DFT results

crystal; space group; case; functional; remark; result
tetragonal NbO2 (niobium(IV) oxide); I4_1/a, no. 88; 600 K; r2SCAN meta-GGA; -; "median free path (heat carriers) 18 nm; median speed (heat carriers) 3.6 km/s; median lifetime (heat carriers) 3.9 ps"
triclinic HfTiO4 (hafnium titanate); P-1, no. 2; electrons as charge carriers; HSE06+SOC; The electrons are so heavy that they may hop rather than move in bands, which the calculation assumes; "highest power factor over relaxation time (300 K) 13 ×10¹⁰ W/(m K² s); highest power factor over relaxation time (600 K) 17 ×10¹⁰ W/(m K² s); highest power factor over relaxation time (900 K) 18 ×10¹⁰ W/(m K² s)"
gamma-YPS; -; hole transport; HSE06+SOC; -; "Seebeck coefficient at 300 K (doping 1e+18 per cm³) 649 μV/K; Seebeck coefficient at 300 K (doping 1e+19 per cm³) 452 μV/K; Seebeck coefficient at 300 K (doping 1e+20 per cm³) 264 μV/K; Seebeck coefficient at 300 K (doping 1e+21 per cm³) 121 μV/K"
Y3Mg2VS8; R-3m; -; r2SCAN meta-GGA; -; isochoric specific heat at 298 K 0.509 J/(g K)
tetragonal Zn2SnSiAs4; I-4, no. 82; -; r2SCAN meta-GGA; -; "powder d 110 pm/V; largest d with pump and harmonic polarised alike 150 pm/V; Miller ratio 0.081 pm/V"
tetragonal Rh5Zn4Ga; P4/mmm, no. 123; -; r2SCAN meta-GGA; -; "resistivity rise at 300 K 0.36 % per K; resistivity at 77 K 0.81 μΩ cm; resistivity of 8nm wire along best of three axes at 300 K 15 μΩ cm; current weighted mean free path at 300 K 21 nm; Drude lifetime at 300 K 26 fs; electronic thermal conductivity by Wiedemann Franz at 300 K 150 W/(m K)"
orthorhombic Ni2NbBO6; Pnma, no. 62; 600 K; r²SCAN+U; -; "frequency below which heat is carried in 100 nm grains (50%) 85 cm-1; frequency below which heat is carried in 100 nm grains (90%) 211 cm-1"
orthorhombic BaLa2Se4; Pnma, no. 62; 300 K; r²SCAN+rVV10; -; "cubic forces at classical thermal displacements percent of harmonic 19; four phonon percent of heat carrying phonons scattering 8; tunnelling percent of conductivity 14"
hexagonal Sr4OI6; P6_3mc, no. 186; 300 K; r²SCAN+rVV10; -; "frequency below which heat is carried (50%) 23 cm-1; frequency below which heat is carried (90%) 85 cm-1"
Sr2GaAlSe5; Cmc21; at 300 K; r²SCAN+rVV10; -; "median speed (heat carriers along the best direction) 1.4 km/s; median lifetime (heat carriers along the best direction) 3.1 ps"
monoclinic CdSnSbAs; Cc, no. 9; -; r²SCAN+SOC; The undoped crystal's own electrons and holes change the coefficient by 10 μV/K or more up to 10¹⁹ per cm³ at 300 K, up to 10¹⁹ at 600 K and up to 10²⁰ at 900 K, and the second set's often at heavier doping and lower temperature too. Those values, of which some even have their sign reversed, hang on the gap, and on giving electrons and holes the same relaxation time. r2SCAN usually makes a gap too narrow. HSE06 gives these bands a gap of 0.09 eV; "undoped conductivity over relaxation time (third, 300 K) 0.27 ×10¹⁸ per Ω m s; undoped conductivity over relaxation time (third, 600 K) 0.90 ×10¹⁸ per Ω m s; undoped conductivity over relaxation time (third, 900 K) 1.7 ×10¹⁸ per Ω m s"
RhBr3; C2/m; -; HSE06 hybrid DFT; -; "electronic permittivity 5.43; refractive index 2.33; birefringence 0.408; reflectance below the gap 0.160; electronic polarisability 14.7 Å³ per formula unit"
monoclinic HfS3 (hafnium trisulphide); P2_1/m, no. 11; electrons as charge carriers; HSE06+SOC; -; "highest power factor over relaxation time (300 K) 8.2 ×10¹⁰ W/(m K² s); highest power factor over relaxation time (600 K) 16 ×10¹⁰ W/(m K² s); highest power factor over relaxation time (900 K) 32 ×10¹⁰ W/(m K² s)"
rhombohedral MgIn2N2; R-3m, no. 166; -; r2SCAN meta-GGA; -; "highest mode slope 5.2 cm-1/GPa; highest mode Gruneisen parameter 1.12; least Gruneisen parameter of modes from 50 cm-1 0.9; bulk modulus 115 GPa"
Cu2MgIn2S5; Cm; -; r2SCAN meta-GGA; -; "percent change of axes for 1 percent of volume (a) 0.33; percent change of axes for 1 percent of volume (b) 0.31; percent change of axes for 1 percent of volume (c) 0.36"
monoclinic Al2Si2O7; C2/c, no. 15; hole transport; HSE06+SOC; -; "Seebeck coefficient at 600 K (doping 1e+18 per cm³) 782 μV/K; Seebeck coefficient at 600 K (doping 1e+19 per cm³) 584 μV/K; Seebeck coefficient at 600 K (doping 1e+20 per cm³) 386 μV/K; Seebeck coefficient at 600 K (doping 1e+21 per cm³) 195 μV/K"
ScRh3C; Pm-3m; electrons; r²SCAN+SOC; The undoped crystal's own electrons and holes change the coefficient by 10 μV/K or more up to 10²¹ per cm³ at 300 K, up to 10²¹ at 600 K and up to 10²¹ at 900 K, and the second set's often at heavier doping and lower temperature too. Those values, of which some even have their sign reversed, hang on the overlap, and on giving electrons and holes the same relaxation time. r2SCAN can close a real gap. HSE06 gives these bands no gap; "Seebeck coefficient at 900 K (doping 1e+18 per cm³) 37 μV/K; Seebeck coefficient at 900 K (doping 1e+19 per cm³) 36 μV/K; Seebeck coefficient at 900 K (doping 1e+20 per cm³) 25 μV/K; Seebeck coefficient at 900 K (doping 1e+21 per cm³) -62 μV/K"
cubic Ce3AlC; Pm-3m, no. 221; -; r2SCAN meta-GGA; -; "highest mode slope 13.2 cm-1/GPa; highest mode Gruneisen parameter 2.67; least Gruneisen parameter of modes from 50 cm-1 -0.7; bulk modulus 58 GPa"
monoclinic In2ThBr6; C2/c, no. 15; electrons as charge carriers; r²SCAN+SOC; -; "Seebeck coefficient at 300 K (doping 1e+18 per cm³) -653 μV/K; Seebeck coefficient at 300 K (doping 1e+19 per cm³) -455 μV/K; Seebeck coefficient at 300 K (doping 1e+20 per cm³) -262 μV/K; Seebeck coefficient at 300 K (doping 1e+21 per cm³) -82 μV/K"
orthorhombic MgZnSe2; Pmc2_1, no. 26; -; r²SCAN and r²SCAN+rVV10; signs depend on the cell's orientation; "ions' part of the Pockels coefficient (r33) 0.30 pm/V; ions' part of the Pockels coefficient (r42) -0.08 pm/V; ions' part of the Pockels coefficient (r23) -0.13 pm/V; ions' part of the Pockels coefficient (r13) -0.03 pm/V; ions' part of the Pockels coefficient (r51) -0.11 pm/V"
triclinic HgTeO3 (mercuric tellurite); P-1, no. 2; electrons as charge carriers; HSE06+SOC; -; "highest power factor over relaxation time (300 K) 9.7 ×10¹⁰ W/(m K² s); highest power factor over relaxation time (600 K) 21 ×10¹⁰ W/(m K² s); highest power factor over relaxation time (900 K) 27 ×10¹⁰ W/(m K² s)"
ScNi2Si3; I4/mmm; -; r2SCAN meta-GGA; -; "percent change of axes for 1 percent of volume (a) 0.40; percent change of axes for 1 percent of volume (c) 0.19"
chalcopyrite CaGeN2; -; -; r2SCAN meta-GGA; -; "elastic constant (C11) 312 GPa; elastic constant (C12) 75.1 GPa; elastic constant (C13) 95.6 GPa; elastic constant (C33) 114 GPa; elastic constant (C44) 90.0 GPa; elastic constant (C66) 14.6 GPa"
orthorhombic magnesium silicon nitride; Pna2_1, no. 33; 300 K; r2SCAN meta-GGA; -; "frequency below which heat is carried (50%) 112 cm-1; frequency below which heat is carried (90%) 283 cm-1"